Simulation summary

## ScMg3Pd3 [R3m]
DFT-r2SCAN results
R at λ = 450 nm: 53 %
R at λ = 550 nm: 65 %
R at λ = 633 nm: 72 %
R at λ = 650 nm: 73 %

## Ca2Ag7 [Cmcm]
DFT-r2SCAN results
R at λ = 450 nm: 69 %
R at λ = 550 nm: 81 %
R at λ = 633 nm: 83 %
R at λ = 650 nm: 84 %

## FePtO4 [Cmmm]
r2SCAN+U results
R at λ = 450 nm: 28 %
R at λ = 550 nm: 23 %
R at λ = 633 nm: 21 %
R at λ = 650 nm: 20 %

## AcOsAl4Si2 [P4/mmm]
DFT-r2SCAN results
R at λ = 450 nm: 51 %
R at λ = 550 nm: 49 %
R at λ = 633 nm: 48 %
R at λ = 650 nm: 48 %